First-principles data

IrCoSi₂ [P2₁]
functional: DFT-PBE
E_f: -0.57 eV atom⁻¹